First-principles data

We ran r2SCAN+rVV10 on monoclinic ZrO$_{2}$ (P21/c) alloyed with Ce at 6.25% of the metal sites (film constrained in plane to the (001) net of the polar phase, biaxially strained by -3%, own lowest-energy orientation, alloy modeled by one Zr$_{30}$Ce$_{2}$O$_{64}$ SQS) (remark: the monoclinic phase is strongly distorted) and found that its mean Bader net atomic charge on cerium is 2.40 e, its mean Bader net atomic charge on zirconium is 2.68 e and its mean Bader net atomic charge on oxygen is -1.33 e.
We ran r2SCAN+rVV10 on Ce-doped t-Hf$_{0.5}$Zr$_{0.5}$O$_{2}$ (P42/nmc, 6.25% Ce on cation sites) (film constrained in plane to the (111) net of the polar phase, biaxially strained by +2%, own lowest-energy orientation, alloy modeled by one Hf$_{15}$Zr$_{15}$Ce$_{2}$O$_{64}$ SQS) (remark: the tetragonal cell is distorted, and is tetragonal only on average) and found that its mean Bader net atomic charge on cerium is 2.42 e, its mean Bader net atomic charge on hafnium is 2.73 e, its mean Bader net atomic charge on zirconium is 2.69 e and its mean Bader net atomic charge on oxygen is -1.35 e.
We ran r2SCAN+rVV10 on polar orthorhombic HfO$_{2}$ (space group 29) with a cation-site Ce fraction of 6.25% (film constrained in plane to the (111) net of the polar phase, biaxially strained by -3%, own lowest-energy orientation, alloy modeled by one Hf$_{30}$Ce$_{2}$O$_{64}$ SQS) and found that its mean Bader net atomic charge on cerium is 2.41 e, its mean Bader net atomic charge on hafnium is 2.72 e and its mean Bader net atomic charge on oxygen is -1.35 e.
We ran r2SCAN+rVV10 on monoclinic (P21/c) HfO2 with Ce on 12.5% of the cation sites, with the dopants filling adjacent cation planes in turn, normal to the polar phase's a axis (stress-free, Hf28Ce4O64 cell) and found that its mean Bader net atomic charge on cerium is 2.41 e, its mean Bader net atomic charge on hafnium is 2.72 e and its mean Bader net atomic charge on oxygen is -1.34 e.